Task: estimate the DFT-r2SCAN result for the Mg-Ag-Ga compound MgAgGa2 [P4/mmm, tetragonal].
Answer: ε_2 at 3 eV excluding the intraband (Drude) term 11 and ε_2 at 5 eV excluding the intraband (Drude) term 2.6

Q: What does DFT-r2SCAN give for Pb2OsO6 (lead osmium oxide) [P21/c, monoclinic]?
A: The ε_2 at 0.5 eV excluding the intraband (Drude) term is 18, the ε_2 at 0.75 eV excluding the intraband (Drude) term is 27, the ε_2 at 1 eV excluding the intraband (Drude) term is 25, the ε_2 at 1.25 eV excluding the intraband (Drude) term is 20, the ε_2 at 1.5 eV excluding the intraband (Drude) term is 13 and the ε_2 at 2 eV excluding the intraband (Drude) term is 6.1.

Task: estimate the DFT-r2SCAN result for the Y-Sc compound Y3Sc [P-6m2, hexagonal].
Answer: ε_2 at 0.5 eV excluding the intraband (Drude) term 28, ε_2 at 0.75 eV excluding the intraband (Drude) term 29, ε_2 at 1 eV excluding the intraband (Drude) term 28, ε_2 at 1.25 eV excluding the intraband (Drude) term 24, ε_2 at 1.5 eV excluding the intraband (Drude) term 22 and ε_2 at 2 eV excluding the intraband (Drude) term 20

Q: What does DFT-r2SCAN give for the Ag-Ga compound Ag2Ga3 [P-3m1, trigonal]?
A: The ε_2 at 3 eV excluding the intraband (Drude) term is 8.1 and the ε_2 at 5 eV excluding the intraband (Drude) term is 3.1.

Task: estimate the r2SCAN+rVV10 result for CuMgIn2Te4 (copper magnesium indium telluride) [I-42m, tetragonal].
Answer: ε_2 at 3 eV excluding the intraband (Drude) term 5.6 and ε_2 at 5 eV excluding the intraband (Drude) term 8.5

Task: estimate the DFT-r2SCAN result for the Y-Mg-In compound YMgIn [P63/mmc, hexagonal].
Answer: ε_2 at 0.5 eV excluding the intraband (Drude) term 27, ε_2 at 0.75 eV excluding the intraband (Drude) term 19, ε_2 at 1 eV excluding the intraband (Drude) term 18, ε_2 at 1.25 eV excluding the intraband (Drude) term 29, ε_2 at 1.5 eV excluding the intraband (Drude) term 30 and ε_2 at 2 eV excluding the intraband (Drude) term 29

Q: What does DFT-r2SCAN give for Ba2ZnGa4Ge3 (barium zinc gallium germanide) [P-4m2, tetragonal]?
A: The ε_2 at 3 eV excluding the intraband (Drude) term is 18 and the ε_2 at 5 eV excluding the intraband (Drude) term is 6.4.

Task: estimate the DFT-r2SCAN result for the Ni-Ir-Pt compound NiIr2Pt [I-4m2, tetragonal].
Answer: ε_2 at 3 eV excluding the intraband (Drude) term 16 and ε_2 at 5 eV excluding the intraband (Drude) term 6.6

Q: What does DFT-r2SCAN give for the Sr-Pd-Cu compound Sr3Pd8Cu [R3m, rhombohedral]?
A: The ε_2 at 3 eV excluding the intraband (Drude) term is 9.8 and the ε_2 at 5 eV excluding the intraband (Drude) term is 5.5.

Q: What does DFT-r2SCAN give for Ti2Ga2Al [Cmc21]?
A: The ε_2 at 3 eV excluding the intraband (Drude) term is 14 and the ε_2 at 5 eV excluding the intraband (Drude) term is 15.

Q: What does DFT-r2SCAN give for the Pt-Zn-Ga compound Pt3Zn2Ga [Cmmm, orthorhombic]?
A: The ε_2 at 3 eV excluding the intraband (Drude) term is 12 and the ε_2 at 5 eV excluding the intraband (Drude) term is 6.2.

Q: What does DFT-r2SCAN give for the Nb-Ru-Pd compound NbRuPd [C2/m, monoclinic]?
A: The ε_2 at 0.5 eV excluding the intraband (Drude) term is 65, the ε_2 at 0.75 eV excluding the intraband (Drude) term is 46, the ε_2 at 1 eV excluding the intraband (Drude) term is 49, the ε_2 at 1.25 eV excluding the intraband (Drude) term is 42, the ε_2 at 1.5 eV excluding the intraband (Drude) term is 36 and the ε_2 at 2 eV excluding the intraband (Drude) term is 36.

Task: estimate the r2SCAN+rVV10 result for PtIn2Bi2Se2 (platinum indium bismuth selenide) [C2/m, monoclinic].
Answer: ε_2 at 3 eV excluding the intraband (Drude) term 15 and ε_2 at 5 eV excluding the intraband (Drude) term 7.1

Q: What does DFT-r2SCAN give for Y5Ru4Cu [P4/mmm]?
A: The ε_2 at 3 eV excluding the intraband (Drude) term is 9.0 and the ε_2 at 5 eV excluding the intraband (Drude) term is 9.8.

Task: estimate the DFT-r2SCAN result for Ba2NiSi3 [Fmmm].
Answer: ε_2 at 3 eV excluding the intraband (Drude) term 11 and ε_2 at 5 eV excluding the intraband (Drude) term 8.1

Q: What does r2SCAN+rVV10 give for Ba3SiO [Pm-3m, cubic]?
A: The ε_2 at 3 eV excluding the intraband (Drude) term is 7.4 and the ε_2 at 5 eV excluding the intraband (Drude) term is 3.8.

Q: What does DFT-r2SCAN give for the Sr-Au-Sn compound SrAuSn4 [Cmcm, orthorhombic]?
A: The ε_2 at 3 eV excluding the intraband (Drude) term is 13 and the ε_2 at 5 eV excluding the intraband (Drude) term is 4.1.

Task: estimate the DFT-r2SCAN result for the Mg-Au-Zn compound Mg5Au4Zn4 [I4/m, tetragonal].
Answer: ε_2 at 0.5 eV excluding the intraband (Drude) term 152, ε_2 at 0.75 eV excluding the intraband (Drude) term 88, ε_2 at 1 eV excluding the intraband (Drude) term 65, ε_2 at 1.25 eV excluding the intraband (Drude) term 44, ε_2 at 1.5 eV excluding the intraband (Drude) term 26 and ε_2 at 2 eV excluding the intraband (Drude) term 18

Task: estimate the DFT-r2SCAN result for the Mg-Hf-Pt compound Mg2HfPt9 [P4/mmm, tetragonal].
Answer: ε_2 at 0.5 eV excluding the intraband (Drude) term 40, ε_2 at 0.75 eV excluding the intraband (Drude) term 33, ε_2 at 1 eV excluding the intraband (Drude) term 29, ε_2 at 1.25 eV excluding the intraband (Drude) term 28, ε_2 at 1.5 eV excluding the intraband (Drude) term 25 and ε_2 at 2 eV excluding the intraband (Drude) term 27

Task: estimate the r2SCAN+rVV10 result for RaAsF [Cmcm, orthorhombic].
Answer: ε_2 at 3 eV excluding the intraband (Drude) term 1.1 and ε_2 at 5 eV excluding the intraband (Drude) term 6.0

Q: What does DFT-r2SCAN give for Sc4Os7Ge6 [Im-3m]?
A: The ε_2 at 0.5 eV excluding the intraband (Drude) term is 34, the ε_2 at 0.75 eV excluding the intraband (Drude) term is 30, the ε_2 at 1 eV excluding the intraband (Drude) term is 25, the ε_2 at 1.25 eV excluding the intraband (Drude) term is 18, the ε_2 at 1.5 eV excluding the intraband (Drude) term is 19 and the ε_2 at 2 eV excluding the intraband (Drude) term is 19.

Q: What does DFT-r2SCAN give for the La-Ni-Ru compound La3Ni2Ru [P4/mmm, tetragonal]?
A: The ε_2 at 3 eV excluding the intraband (Drude) term is 15 and the ε_2 at 5 eV excluding the intraband (Drude) term is 7.0.

Task: estimate the DFT-r2SCAN result for the Sr-Ir-Al compound Sr2Ir3Al9 [Cmcm, orthorhombic].
Answer: ε_2 at 0.5 eV excluding the intraband (Drude) term 29, ε_2 at 0.75 eV excluding the intraband (Drude) term 24, ε_2 at 1 eV excluding the intraband (Drude) term 24, ε_2 at 1.25 eV excluding the intraband (Drude) term 18, ε_2 at 1.5 eV excluding the intraband (Drude) term 13 and ε_2 at 2 eV excluding the intraband (Drude) term 13

Task: estimate the DFT-r2SCAN result for Sc6TcTl2 [P-62m].
Answer: ε_2 at 0.5 eV excluding the intraband (Drude) term 69, ε_2 at 0.75 eV excluding the intraband (Drude) term 45, ε_2 at 1 eV excluding the intraband (Drude) term 32, ε_2 at 1.25 eV excluding the intraband (Drude) term 25, ε_2 at 1.5 eV excluding the intraband (Drude) term 20 and ε_2 at 2 eV excluding the intraband (Drude) term 11